Computed values

When Sn_1 on clean TiN(100) (not reacted with the substrate) is calculated with PBEsol (remark: the same calculation in r2SCAN+rVV10 missed its lab check; the program warned about an electronic state), the energy gain on adsorption of an isolated atom, E(slab) + E(free atom) − E(adatom/slab) is 3.00 eV.

We ran optB88-vdW//rev-vdW-DF2 on AlHF* -> AlH* + F* on γ-TiAl(110) with Al termination (remark: the same calculation in rev-vdW-DF2 missed its lab check) and found that its transition-state energy relative to the adsorbed reactant is 0.48 eV.

When the CH$_3$O(ads) layer on C49-TiSi$_2$(021) (Si-term., a < c < b) (supercell area of 1.36 nm²) is calculated with RPBE//rev-vdW-DF2 (remark: not checked against measurements; the surface itself rearranges; at best metastable in rev-vdW-DF2), the Ē_f per adsorbate (θ = 11.8 nm⁻², zero of energy: CH$_4$(g), H$_2$O(g), H$_2$(g)) is 1.40 eV.

We ran HSE06 on r2SCAN geometries on interstitial Ag in amorphous Na$_2$Si$_2$O$_5$ (defect charge +2, E$_F$ at mid-gap, mean over cells (lowest-energy site in each)) (remark: not checked against measurements; a learned potential made the glass) and found that its solution energy with a gas-phase Ag atom as reference is 1.20 eV.

When S in place of Co at the CoAl(110) / 3C-SiC(111) (Si-terminated) coincidence interface (1 solute per 0.90 nm², 8:11 surface unit cell match, twist angle 12.4°, SiC strain 3.1% and -3.3%) is calculated with r2SCAN (remark: not checked against measurements; an idealized interface, with no sites tried inside the SiC; the host has moments that may be an artifact; the interface was relaxed in a higher electronic state), the E$_{seg}$^FS, substitutional solute from bulk CoAl to the CoAl fracture surface (negative = bound) is -4.55 eV.

We ran r2SCAN+rVV10 on the initially clean α-Al$_2$O$_3$(0001) surface with 0.7 O atoms per nm² each replaced by 2 Br (1.37 nm² supercell) and found that its pre-modification mean Bader charge of surface Al that becomes bonded to 1 added Br is 2.55 e, its average Bader charge on surface Al atoms with 1 added Br, after surface modification is 2.54 e, its pre-modification average Al–O back-bond distance (bonds that remain unbroken) at surface Al sites that bind 1 added Br is 1.687 angstrom and its average backbond length to O after the modification for surface Al bound to 1 of the added Br (intact backbonds only) is 1.762 angstrom.

When the gas-phase protolysis PtCl2(CO)2 + HI → PtClI(CO)2 + HCl is calculated with r2SCAN-D4//ωB97X-D3(BJ) (remark: the same calculation in ωB97M-V missed its lab check on activation energies), the enthalpy of activation at 298 K (singlet pathway, from separated reactants) is 34.8 kJ mol⁻¹.

When Al–acac bond breaking (Al(acac)I* → AlI* + acac*) on the Al/Rh-terminated RhAl(110) slab (acac: acetylacetonate) is calculated with harmonic transition-state theory on r2SCAN+rVV10//rev-vdW-DF2 (remark: the same calculation in rev-vdW-DF2 missed its lab check on barriers), the log10 of the site-normalized backward rate constant in s⁻¹ at unit coverages, 300 °C is 7.6.

When CH$_3$C(O)O* + O* -> CH$_2$C(O)O* + OH* on Ir (111) is calculated with harmonic transition-state theory on r2SCAN+rVV10//rev-vdW-DF2 (remark: the same calculation in rev-vdW-DF2 missed its lab check on barriers), the log10 of the forward rate coefficient in s⁻¹ per surface site at 200 °C, for unit coverages of the reactants is -6.4, the log10 of the forward rate coefficient in s⁻¹ per surface site at 300 °C, for unit coverages of the reactants is -3.2, the log10 of the forward rate coefficient in s⁻¹ per surface site at 400 °C, for unit coverages of the reactants is -0.9 and the log10 of the site-normalized backward rate constant in s⁻¹ at unit coverages, 300 °C is 2.4.

When Sn-for-Ta substitution in amorphous Cu$_{50}$Ta$_{50}$ (average over sites) is calculated with RPBE on r2SCAN geometries (remark: the same calculation in r2SCAN missed its lab check; a learned potential made the glass; only 2 sites gave a value; sites were chosen for an easy hop of the host's atom), the vacancy-mechanism activation energy referenced to Ta self-diffusion, ΔE$_m$ − E$_b$ with E$_b$ positive for attraction is -0.53 eV.

We ran B3LYP-D4/C-PCM on the aqueous reaction of the OH⁻ ion with Si(OH)$_3$-OB(OH)$_2$ (a model cluster for borosilicate glass) that breaks the Si–O bond (1 M etchant, 3 more waters treated explicitly, associative channel) (remark: this method missed its lab check) and found that its rise in G at 25 °C evaluated between the same two points as the ωB97M-V barrier is 72.5 kJ mol⁻¹.

We ran scalar-relativistic CCSD(T) on a single gas-phase pair of neutral H and Cu atoms (lowest state found, E(AB) − E(A) − E(B)) (remark: not checked against measurements) and found that its E$_{int}$ at R = 1.2 Å is -2.087 eV.

We ran rev-vdW-DF2//PBE0-D3(BJ) on the gas-phase reaction CF3CHO → CF3 + HCO (remark: not checked against measurements) and found that its heat of reaction, ΔH, at 298 K is 326.9 kJ mol⁻¹.

We ran r2SCAN+rVV10 on a 4-atom Cu cluster on hydroxylated monoclinic HfO2(-111), with 2.3 terminal OH and 2.3 bridging OH per nm² (lowest-energy non-flat-lying structure) and found that its minimum Cu-Cu interatomic distance in the cluster is 2.18 angstrom, its distance to the nearest surface O atom is 1.88 angstrom, its Bader net charge on the supported cluster (positive = electron-deficient) is 0.14 e, its total Hirshfeld spin moment of the cluster is 0.0 μ_B and its metal–support adhesion energy of the whole cluster, with the free cluster held in its adsorbed shape (positive if bound) is 3.41 eV.

When the band of the rock of CH3 bonded to N (the highest in wavenumber of 3 such; 2 modes per cell) at the reacting site after the step Si-H* + HfCp(NMe2)3 → Si-Hf(C5H5)(NMe2)2* + HNMe2 on Si(100)-(2×1), with one H on each dimer atom (1.2 nm² cell) is calculated with PBEsol (remark: not checked against measurements; the product may have lower forms; rough, from few k-points), the infrared band strength per cell, summed over the two in-plane axes is 84 km/mol.

When single Rh atom on freestanding 1H-MoS$_2$ monolayer with an S divacancy formed by removing the top and bottom S atoms of one column is calculated with HSE06+rVV10 on r2SCAN+rVV10 geometries (remark: the same calculation in r2SCAN+rVV10 missed its lab check), the E$_b$ at the lowest-energy site, relative to the free atom (positive = bound) is 4.41 eV, the energy at the top of the pass-through barrier, relative to the atom far from the sheet is -1.56 eV, the ΔE at the most stable site, relative to an adatom on the defect-free sheet is -1.77 eV and the energy at the top of the pass-through path measured from the adatom state on the pristine monolayer is 1.08 eV.